Within PBEsol on rescaled r2SCAN geometries, an unsupported (100) film with a thickness of 0.67 nm, made of tetragonal NbP (#109) (4-atomic-layer slab, ordered N adsorption on the top side at a coverage of 2.6 × 10¹⁴ atoms/cm²) (remark: functionals differ widely on its moments) is found to have a max. site magnetic moment of 0.00 Bohr magnetons.
Within DFT (r2SCAN), an unsupported (111) film with a thickness of 0.76 nm, made of cubic CoSi (#198) (non-symmetric slab of 12 atomic layers, top terminated by Co at 0.71 Å above the next Si plane, ordered F adsorbate layer at 3 atoms/nm² on that face) (remark: magnetic here, unlike the bulk, perhaps spuriously; functionals differ widely on its moments) is found to have a max. site magnetic moment of 1.14 Bohr magnetons, a minimum atomic magnetic moment m<sub>min</sub> (negative when opposite to the largest moment) of -0.06 Bohr magnetons and a sum of local magnetic moments per 25-atom cell of 9.41 Bohr magnetons.
An unsupported (100) film with a thickness of 0.69 nm, made of cubic Ni (#225) (thickness of 4 atomic planes) was studied in DFT (PBEsol), where its max. site magnetic moment equals 0.70 Bohr magnetons, its minimum atomic magnetic moment m<sub>min</sub> (negative when opposite to the largest moment) equals 0.65 Bohr magnetons and its sum of local magnetic moments per 4-atom cell equals 2.70 Bohr magnetons.
A free-standing 0.64 nm diameter [110] nanowire of Mo3Si (Pm-3n) (15 atoms per repeat, as Mo11Si4) was studied in DFT (r2SCAN) (remark: magnetic here, unlike the bulk, perhaps spuriously; functionals differ widely on its moments; its moments gain little, and may vanish with more k-points), where its max. site magnetic moment equals 0.22 Bohr magnetons, its minimum atomic magnetic moment m<sub>min</sub> (negative when opposite to the largest moment) equals -0.13 Bohr magnetons and its sum of local magnetic moments per 15-atom cell equals 0.17 Bohr magnetons.